formula & space group & theory & hyperbolic bandwidth [eV] & average imaginary part of the interband relative permittivity (800–2500 nm) \\
\hline
LaMg$_{4}$Pt & No. 51 & r2SCAN & 0.00 & 40 \\
Mg$_{3}$GaAl & No. 71 & r2SCAN & 0.00 & 62 \\
LaPt$_{2}$O$_{4}$ & No. 88 & r2SCAN & 0.80 & 6.2 \\
Ba$_{2}$Mg$_{6}$Ga$_{3}$ & No. 189 & r2SCAN & 0.00 & 33 \\
BaMg$_{3}$Ag$_{2}$ & No. 191 & r2SCAN & 0.00 & 42 \\
Ni$_{8}$Ge$_{2}$Si & No. 12 & r2SCAN & 0.00 & 39 \\
Pd7InBi2As2 & C2/m & r2SCAN & 0.00 & 51 \\
Sc$_{2}$ZrGa$_{3}$ & No. 65 & r2SCAN & 0.00 & 31 \\